Computed values

Task: estimate the r²SCAN+U shifted to the HSE06 gap result for β-nickel pyroarsenate in C2/m.
Answer: static refractive index n(0) 1.85, optical dielectric constant 3.42, real part of the complex refractive index at 589 nm 1.88, birefringence in the long-wavelength limit 0.018, double refraction for 589 nm light 0.018 and Abbe's number 40

Q: What does r²SCAN+rVV10 give for KInI2 in P4/mmm?
A: The electron effective mass m* is 0.30 m_0.

Task: estimate the r²SCAN result for YHfAu6 in Pmm2.
Answer: plasma energy 4.22 eV, rms electron group velocity at E_F 6.09 ×10⁵ m/s, ρλ 18.2 ×10⁻¹⁶ Ω m², lowest free-carrier plasma energy 3.95 eV, maximum Drude plasma frequency 4.72 eV and best-axis ρλ 14.9 ×10⁻¹⁶ Ω m²

Q: What does r²SCAN+rVV10 give for PdTeO3 in P21/m?
A: The energy above hull (E_hull) is 70 meV atom⁻¹, the cohesive energy is 3.95 eV/atom, the ρ_calc is 6.19 g cm⁻³ and the formation enthalpy with spin-orbit coupling is -0.838 eV/atom.